DFT results

optB88-vdW//rev-vdW-DF2 run on step in which adsorbed AlH(CH3)2Cl and adsorbed NiCl react to give adsorbed Al(CH3)2Cl and adsorbed NiHCl on Al-terminated Ni2Al3(10-11) (remark: this method puts whole depositions too far uphill) finished: energy of reaction with all species adsorbed separately = 0.06 eV
rev-vdW-DF2 run on Ti(CH3)2* dissociation to Ti(CH2)(CH3)* and H* on C54-phase TiSi2(131) with mixed Si/Ti termination (indexed with a < b < c) (remark: this method puts whole depositions too far uphill) finished: energy of reaction with all species adsorbed separately = 0.57 eV
optB88-vdW//rev-vdW-DF2 run on CH3CHNHCH3(ads) → CH3CNHCH3(ads) + H(ads) on CoSi2(110) with mixed Co/Si termination (remark: not checked against measurements) finished: energy of reaction with all species adsorbed separately = 0.66 eV
r²SCAN+rVV10//rev-vdW-DF2 run on reaction Al(dmap)Cl* → Al(dmap)* + Cl* on Al/Cu-terminated η2-CuAl(001) (axes b < c < a), dmap: 1-dimethylamino-2-propoxide (remark: this method puts whole depositions too far uphill) finished: energy of reaction with all species adsorbed separately = 0.14 eV
rev-vdW-DF2 run on the reaction CH3CH2OH* → CH3CH2O* + H* on Ir(111) precovered with 2.9 CH2CHCH2 per nm², 1.03 nm² cell (remark: not checked against measurements; the layer rearranges into a higher form than its reference, and a lower one may exist) finished: energy of reaction with all species adsorbed separately = -0.05 eV
RPBE//rev-vdW-DF2 run on the reaction SiH4* + F* → SiH3* + HF* on Rh(111) precovered with 11.9 F per nm², 1.01 nm² cell (remark: not checked against measurements; it may split as it lands; an adsorbed state may be short-lived) finished: energy of reaction with all species adsorbed separately = -1.77 eV
RPBE//rev-vdW-DF2 run on CH3CH2OH* → CH3CHOH* + H* step on Mo(110) with a PhCH3 precoverage of 1.1 nm⁻², 1.75 nm² surface supercell (remark: not checked against measurements) finished: energy of reaction with all species adsorbed separately = -0.21 eV
optB88-vdW//rev-vdW-DF2 run on N2H4(ads) → NH2NH(ads) + H(ads) on MeCp-covered Ru(0001) (1.9 MeCp/nm²), 1.59 nm² surface supercell (remark: not checked against measurements) finished: energy of reaction with all species adsorbed separately = -0.85 eV
optB88-vdW//rev-vdW-DF2 run on reaction Zr(CH3)2Cp2* → Zr(cyclo[CCHCHCHCH])(CH3)2(Cp)* + H* on Si-terminated ZrSi2(021) (axes c < a < b) (remark: this method puts whole depositions too far uphill) finished: energy of reaction with all species adsorbed separately = -0.67 eV
r²SCAN+rVV10//rev-vdW-DF2 run on the reaction CHNH2* → CNH2* + H* on Al/Ru-terminated RuAl(110) (remark: not checked against measurements; the slab's lower magnetic state isn't used) finished: energy of reaction with all species adsorbed separately = -0.85 eV
r²SCAN+rVV10//rev-vdW-DF2 run on reaction HfCp2N* → HfCpN* + (Cp)* on Hf/N-terminated HfN(100) (remark: this method puts whole depositions too far uphill; an adsorbate's ring lies on the surface, and has nearly left its metal) finished: energy of reaction with all species adsorbed separately = 0.09 eV
r²SCAN+rVV10 run on amorphous SiO2 with 4.1 OH/nm², reaction O-H* + O-TiBr3* → (O)2TiBr2* + HBr (later ligand exchange; following O-H* + TiBr4 → O-TiBr3* + HBr; the grafted Ti is bonded to one O and one OH of the surface), surface cell area 1.45 nm² (remark: not checked against measurements; one patch of a glass that a learned potential made) finished: reaction energy ΔE_r to the isolated products = 0.57 eV, energy change of reaction up to the adsorbed products = 0.22 eV, desorption energy of the gas-phase product = 0.35 eV